Simulation summary

According to DFT-LDA, TlSbTe2 (R-3m) (remark: doubtful: the gap is so narrow that the bands may be crossed or inverted) has a calculated Eg of 0.08 eV.
At the SevenNet-l3i5 (machine-learned potential) level, Ti2HfO6 (C2/m) shows a lowest optical-branch frequency at the BZ center (negative for an imaginary mode) of -96.64 cm-1.
According to GGA-PBEsol, Cs2SCl4Br2 (I4/mmm) has a static relative permittivity of 8.0.
At the v2-sregTM level, VTiMnO4 (Cm) shows a spin polarization near EF of -28.92 % and a largest atomic spin magnetic moment of 4.233 μ_B.
According to MACE-MPA-0 (machine-learned potential), ZnTe (F-43m) (+3.38% shear strain between [110] and [001]) has a total energy per atom referenced to zero strain of 3.057 meV/atom and a shear stress of 0.968 GPa.
At the SevenNet-l3i5+D3(BJ) (machine-learned potential) level, LaFBr2 (P6_3/mmc) shows a cell volume per atom of 26.3 Å^3/atom.
According to r²SCAN, ordered Al0.4Ga0.6P0.8As0.2 (R3m) has a hole eff. mass (directional harmonic avg.) of 0.293 m_0.
At the r²SCAN level, Sr2ScTaO6 (P4/mmm) (+1.5% uniaxial strain along [001]) shows a cell length a of 4.035 Å, a c-axis lattice parameter of 8.297 Å, a mass density of 6.112 g/cm³, an average nearest-neighbor distance ⟨dNN⟩ of 2.140 Å, a distance from tantalum to the closest atom in its first coordination shell of 1.959 Å and a maximum distance from Ta to its first-shell neighbors of 2.017 Å.
At the r²SCAN level, PdTi5 (P4/mmm) (+1.6% uniaxial strain along [001], other dimensions held) shows a near-Fermi-level density of states (DOS, window half-width ≈ 0.2 eV) of 1.141 states/eV per atom, a total energy per atom referenced to zero strain of 1.537 meV/atom and an axial stress under uniaxial loading (tensile positive) of 2.603 GPa.
According to r²SCAN, WFeCo6 (P4/mmm) (remark: not the ground state; doubtful) has a cell volume per atom of 11.1 Å^3/atom.
According to GGA-PBEsol, half-Heusler CoTiAs has a lowest optical-branch frequency at the BZ center (negative for an imaginary mode) of 258.1 cm-1, an average high-frequency dielectric constant of 18.97, a directionally averaged long-wavelength refractive index of 4.356 and an optical birefringence (extraordinary minus ordinary) of 0.000.
According to OFR2, Ru2B3 (P6_3/mmc) (+1.12% shear strain between [11-20] and [0001]) has a near-Fermi-level density of states (DOS, window half-width ≈ 0.2 eV) of 0.203 states/eV per atom.
According to r²SCAN, anti-CdI2-type Ti2O (-1% uniaxial strain along [1-100]) has an average Poisson strain of 0.246 %.
According to GGA-PBEsol, Al4Co2TaTi (Pmm2) (+1.5% biaxial strain in the (010) plane, other dimensions held) has a near-Fermi-level density of states (DOS, window half-width ≈ 0.2 eV) of 0.468 states/eV per atom, a total energy per atom referenced to zero strain of 6.608 meV/atom and an average in-plane stress (tensile positive) of 5.021 GPa.
According to TASK, GaRe2C (P6_3/mmc) (at 10 GPa) has a near-Fermi-level density of states (DOS, window half-width ≈ 0.2 eV) of 0.694 states/eV per atom.
At the HSE level, HgPdF6 (R-3) shows a calculated Eg of 3.44 eV.
According to PBEsol+DMFT, Al2Fe3Ti (P4/mmm) (-3.6% biaxial strain in the (001) plane) has a highest long-lived on-site d-electron moment in the paramagnetic (PM) phase of 0.732 μ_B, a maximum instantaneous local moment of a d shell of 1.766 μ_B and a quasi-particle mass in units of the bare band mass of 1.635.
According to GGA-PBEsol, Al5NiCo2 (R-3m) (at 4.5 GPa) has a cell length a of 2.674 Å, a c-axis lattice parameter of 50.62 Å, a mass density of 4.949 g/cm³, an average nearest-neighbor distance ⟨dNN⟩ of 2.518 Å, a distance from cobalt to the closest atom in its first coordination shell of 2.419 Å and a maximum distance from Co to its first-shell neighbors of 2.674 Å.
According to HSE, AgSc3CdMg (I4/mmm) (-1% biaxial strain in the (110) plane) has a cell volume per atom of 21.5 Å^3/atom.
At the HSE level, W8Ta2Nb (C2/m) shows a cell volume per atom of 16.3 Å^3/atom.
At the PBEsol+DMFT level, FeCoPt2Ni2 (P-6m2) shows a highest long-lived on-site d-electron moment in the paramagnetic (PM) phase of 2.653 μ_B and a maximum instantaneous local moment of a d shell of 2.843 μ_B.
According to PET-OMat-S (machine-learned potential), Ni12Co3Mn (P4/mmm) has a cell volume per atom of 10.9 Å^3/atom.
At the GGA-PBEsol level, CuNa5As2 (R-3m) shows a hole eff. mass (directional harmonic avg.) of 0.490 m_0.
According to r²SCAN, HfAu2S2Se (C2/m) has a calculated Eg of 0.34 eV.